formula	space group	case	method	remark	result
am-Ga2O3	-	Ga atom (bonded to 5 O; 3.37 Å from the defect) at an O vacancy (charge +2; the missing O was bonded to 2 Ga; nearest metals Ga at 2.5 Å, Ga at 2.9 Å, Ga at 3.2 Å, Ga at 3.4 Å and Ga at 3.6 Å)	DFT (r2SCAN)	not checked against measurements; a learned potential made the glass; includes a lasting rearrangement of the glass; without the cell's charged background, about 0.2 eV higher per unit of positive charge; with the core hole its sign may differ	initial-state Ga 1s binding-energy shift (relative to its element's mean in the defect-free film) -0.70 eV; initial-state Ga 1s binding-energy shift (relative to the same atom without the defect) -0.23 eV
reaction CoCp(CO)2(g) + Si2H6(g) → CoSi2(s) + CpH(g) + 2 CO(g) + 5/2 H2(g)	-	-	optB88-vdW//rev-vdW-DF2	this method missed its lab check, putting depositions too far uphill	electronic reaction energy 0.07 eV; reaction free energy with each gas at 1 bar (200 °C) -2.05 eV; reaction free energy with each gas at 1 bar (300 °C) -2.46 eV; reaction free energy with each gas at 1 bar (400 °C) -2.86 eV
cubic Sc2O3	Ia-3	Ce on Sc's site, on the 8a site with 6 O neighbours at a mean 2.12 Å	DD-RSH-CAM	not checked against measurements	zero phonon line (hole capture at charge 0) 4.24 eV; relaxation energy (hole capture at charge 0) 1.33 eV; mean phonon energy (hole capture at charge 0) 73 meV; lower bound on the Huang Rhys factor (hole capture at charge 0) 18.2; classical barrier to nonradiative capture (hole capture at charge 0) 1.60 eV; emission peak if radiative (hole capture at charge 0) 2.91 eV
ferroelectric LiTaO3	R3c	P on Ta's site	DD-RSH-CAM	the carriers may be the host's own; a charge may not be stable	transition level above valence band (+4/+2) 2.57 eV; transition level below conduction band (+4/+2) 3.97 eV
W(110) surface carrying 14.2 adsorbed bromine atoms per nm², with no termination before adsorption	-	reaction HBr(g) → Br(surface) + 1/2 H2(g), 0.85 nm² surface cell	rev-vdW-DF2//r2SCAN+rVV10	r2SCAN+rVV10 missed its lab check; a rebuilt layer, which a real surface needn't reach	mean reaction energy (from zero up to this coverage) -1.02 eV
ZrN	Fm-3m	in shear on (111) along [-1-12], other stresses relaxed	DFT (r2SCAN)	this method missed its lab check; in r2SCAN an instability sets in before the peak	ideal shear strength (first peak of the true stress) 26.4 GPa; ratio of the ideal strength to the shear modulus 0.154
HfF4 surface with (-111) orientation	-	reaction Hf(CH3)3* + F* + Al(CH3)3(g) → Hf(CH3)4* + AlF(CH3)2(g) at a top Hf atom (originally bonded to 6 F), 1.78 nm² surface cell	rev-vdW-DF2//r2SCAN+rVV10	not checked against measurements	reaction energy of the ligand's uptake 1.00 eV
gas-phase ligand exchange Ni(Me-amd)2 + AlH3 → NiH(Me-amd) + AlH2(Me-amd)	-	Me-amd: N,N'-dimethylacetamidinate	ωB97X-D3(BJ)	-	Ni-N distance (reacting bond in the first reactant) 1.92 Å; Ni-N Mayer bond order (reacting bond in the first reactant) 1.21; Hirshfeld charge on the Ni in the first reactant 0.18 e; Al-H distance (reacting bond in the second reactant) 1.59 Å; Al-H Mayer bond order (reacting bond in the second reactant) 0.95; Hirshfeld charge on the Al in the second reactant 0.49 e
otherwise H-covered Si(110)	-	band of the symmetric B-Cl stretch of Cl bonded to B (mixed with the motion of the slab's own bonds; Si-B stretch of B bonded to two Cl and Si; the lower in wavenumber of 2 such; one mode per cell) at the reacting site after the step BCl3(g) → BCl2* + Cl* (at two bonded surface atoms (bare Si and bare Si)), 1.3 nm² cell	r2SCAN+rVV10	not checked against measurements; the product may have lower forms; less sure, as it couples to atoms that were held	infrared intensity (per cell, field normal to the surface) 1.0 km/mol
NbB2	P6/mmm, hexagonal	Mn substitutional on Nb (Mn_Nb)	RPBE on r2SCAN geometries	not checked against measurements	solution energy (against bulk Mn and bulk Nb) 1.33 eV
Ni_Al at the Σ3 (112)[1-10] STGB in L1₂ Al3Sc	-	0.61 solutes per nm² of boundary	LAK + Landauer transport	the same calculation in r2SCAN missed its lab check on pure metals' clean boundaries; may not be converged	specific resistance added to the clean boundary's 0.15 fΩ m²; specific resistance 1.93 fΩ m²; mean electron reflection probability 52.0 %; Landauer conductance per area 0.2697 ×10¹⁵ S/m²
interstitial O near the interface of amorphous Al2O3 on amorphous In3GaZn2O8	-	1.3 Å into the amorphous Al2O3 from interface 1, bonded to 2 O at charge +2, bonded to 3 Al at charge -2	HISS	one site in one model; a metastable level in HSE06; includes a wider rearrangement of the stack; the defect moves or rebonds away from this site; not converged with the cell's size; its depth differs with its charge; the same calculation in HSE06 missed its lab check	transition level above valence band of amorphous In3GaZn2O8 (0/-1) 2.91 eV
reaction Si2Cl6* → 2 SiCl3* on Ni-terminated δ-Ni2Si(100) (axes b < a < c) precovered with 1.9 PF3 per nm²	-	surface cell area 1.05 nm²	RPBE//rev-vdW-DF2	close to its periodic image, so may depend on the cell's size; only an estimate, as no saddle converged; the reactant is unbound in this method, so this means little	activation barrier from the adsorbed reactant 1.33 eV
AlTiN2	I41/amd, tetragonal	He_i diffusion, slowest diffusion direction, parallel to the (001) plane	PBEsol + harmonic transition-state theory on rescaled r2SCAN geometries and vibrations	not checked against measurements; most of the impurity would be trapped at vacancies, so a measured diffusivity would be lower	log10 of the diffusivity in m²/s (100 °C) -12.6; log10 of the diffusivity in m²/s (400 °C) -9.8; log10 of the diffusivity in m²/s (800 °C) -8.7; activation energy of diffusion (Arrhenius slope at 400 °C) 0.43 eV; log10 of the diffusion prefactor D0 in m²/s (400 °C) -6.6
amorphous InGaO_x (In/Ga = 2/1)	-	O atom (bonded to 4 In at 2.07 to 2.46 Å), quenched structure 7, no defects	LAK on r2SCAN geometries	such values missed their lab check; a learned potential made the glass	quadrupole coupling C_Q of ¹⁷O 1.90 MHz
rearranged form of amorphous Si3N4 with NH2 and NH	-	one impact of a neutral 35 eV Ar atom, incident along the normal, aimed at a point 0.1 Å from the highest Si atom, on a line that passes 0.60 Å from H 0.7 Å above the top and 0.66 Å from N at the top, slab at 0 K	PBEsol on r2SCAN geometries	not checked against measurements; a longer run might end differently; one trajectory, not a mean; a learned potential made the glass	lasting energy change (of the relaxed slab and whatever left it, at rest, over the untouched slab and the free projectile) 4.05 eV
rock salt Zn0.67Mg0.33O with Ce on 2.08% of the cation sites and compensating vacancies on 2.08% of the cation sites	-	stress-free, one quasi-random Zn30Mg16CeO48 cell	DFT (r2SCAN)	the same calculation in r2SCAN+rVV10 missed its lab check	energy relative to the wurtzite phase 42.6 meV per formula unit
amorphous InGaO_x (In/Ga = 1/2)	-	In atom (bonded to 5 O; 3.99 Å from the defect) at an O vacancy (charge +2; the missing O was bonded to 2 Ga; nearest metals Ga at 1.9 Å, Ga at 2.7 Å, Ga at 2.8 Å, In at 2.8 Å and Ga at 3.1 Å)	DFT (r2SCAN)	such values missed their lab check, which had only other elements; a learned potential made the glass	quadrupole coupling C_Q of ¹¹⁵In -236 MHz; field-gradient asymmetry η 0.47
clean (110) surface of tantalum	-	C atom (bonded to 3 H and Si; one of 3 alike) of intact adsorbed SiMe3(NMe2), surface coverage 0.81 nm⁻²	RPBE ΔSCF on r2SCAN+rVV10 geometries	not checked against measurements; the hole is probably overscreened in this small cell; a charge-transfer final state, so the main line may lie higher	core-level C 1s binding-energy shift (relative to C bonded to 3 H and Si in gaseous SiMe3(NMe2), after adding the adsorbate-free surface's work function) 0.24 eV
amorphous InZnO_x (In/Zn = 1/3)	-	O atom (neighbours Zn at 1.90 Å (which has 3 O), Zn at 1.95 Å (4 O), Zn at 2.02 Å (4 O), Zn at 2.16 Å (5 O); 2.62 Å from the defect) at an O vacancy holding one H (charge -1; as H on metal; the missing O was bonded to 2 In and 1 Zn; nearest metals Zn at 1.9 Å, In at 2.1 Å, In at 2.2 Å, Zn at 2.6 Å and Zn at 2.9 Å)	LAK ΔSCF on r2SCAN geometries	not checked against measurements; a learned potential made the glass; it may ionize in a larger cell; metals trap two of the electrons, and in HSE06 such forms are almost never as stable as charge +1; without the cell's charged background, about 0.2 eV higher per unit of positive charge	core-level O 1s binding-energy shift (relative to its element's mean in the defect-free film) 0.10 eV
ordered Mg0.5Zn0.5Se	P-4m2, tetragonal	interstitial W (W_i), ordered alloy	r2SCAN+rVV10	-	Bader charge of the W atom (defect charge +3) 1.13 e; Bader charge of the W atom (defect charge +2) 0.90 e; Bader charge of the W atom (defect charge +1) 0.66 e; Bader charge of the W atom (defect charge 0) 0.38 e; Bader charge of the W atom (defect charge -1) 0.16 e
intermediate of the gas-phase silylation Ni(CH2CHCH2)Cp + Si2Cl6 → Ni(SiCl3)Cp + SiCl3CH2CHCH2	-	singlet, Ni–C not yet broken, Ni–Si already formed, no other reacting bond present	PBE0-D3(BJ)//ωB97X-D3(BJ)	not checked against measurements	enthalpy at 298 K relative to the separated reactants -22.3 kJ/mol
MoSi2	I4/mmm	interstitial Mo	RPBE	the same calculation in r2SCAN missed its lab check on diffusion in compounds; its lowest form is Mo on Si's site plus Si interstitial; a lower path may exist; may not be converged with the cell's size	activation energy of diffusion, formation plus migration (in the basal plane, stoichiometric crystal at 300 °C) 9.38 eV; activation energy of diffusion, formation plus migration (along c, stoichiometric crystal at 300 °C) 10.56 eV
amorphous InGaO_x (In/Ga = 3/1)	-	O atom (bonded to 1 In and 2 Ga; to 2 In and 2 Ga without the defect; 3.27 Å from the defect) at an O vacancy (charge +2; the missing O was bonded to 3 In and 1 Ga; nearest metals In at 1.9 Å, In at 2.2 Å, Ga at 2.4 Å, In at 2.6 Å and In at 3.3 Å)	HSE06 on r2SCAN geometries	such values missed their lab check; a learned potential made the glass	quadrupole coupling C_Q of ¹⁷O 2.89 MHz